Computed values

Task: estimate the r²SCAN result for an O atom (bonded to 1 In, 1 Ga and 2 Zn; 2.72 Å from the defect) at interstitial H (charge -1; as H on metal; nearest metals In at 1.9 Å, In at 2.0 Å, Ga at 2.7 Å, Ga at 2.8 Å and Zn at 3.0 Å) in amorphous InGaZnO4 quenched at 3 K/ps (remark: such values missed their lab check; a learned potential made the glass; usually not the lowest form at this charge).
Answer: oxygen-17 quadrupolar coupling C_Q -3.52 MHz and EFG asymmetry parameter η 0.86